Computed values

## bilayer of WSiGeN4 (N-Ge-N-W-N-Si-N from the bottom) on WSiGeN4 (N-Si-N-W-N-Ge-N from the bottom) in AbBcBbA AbBcBbA stacking, anion positions in capital letters, lowest atomic plane first
rev-vdW-DF2 results
remark: not checked against measurements
E − E(AbBcBbA BcCaCcB): 58.10 meV per unit cell
vertical separation between the closest atomic planes of neighboring layers: 3.429 angstrom